Formula & Space group & Case & Theory & Remark & Principal component of A(¹⁷O) with the smallest absolute value [MHz] & ¹⁷O principal hyperfine coupling constant (middle by magnitude) [MHz] & Oxygen-17 hyperfine interaction tensor eigenvalue farthest from zero [MHz] & Core contribution to the ¹⁷O Fermi contact term [MHz] \\
\hline
monoclinic HfO2 & - & Ru_Hf defect, charge +1, spin 3/2, about C1 symmetry, nucleus: O with 1 Ru at 1.92 Å and 2 Hf at 2.21 to 2.23 Å, 1.92 Å from the atom with the most spin & HSE06 hybrid DFT & - & -4.58 & 7.59 & -18.7 & 8.69 \\
α-quartz SiO2 & P3221 & interstitial C, charge +1, spin 1/2, about C1 symmetry, nucleus: O with 2 Si at 1.58 to 1.63 Å, 3.67 Å from the atom with the most spin & HSE06 hybrid DFT & a lower, rearranged state exists & -10.2 & -10.3 & -20.2 & 2.21 \\
α-Al2O3 & R-3c & Cl on O's site next to a vacancy of Al, charge -1, spin 1/2, about C1 symmetry, nucleus: O with 3 Al at 1.88 to 1.95 Å, with the most spin & HSE06 hybrid DFT & - & 62.9 & 63.3 & -301 & 102 \\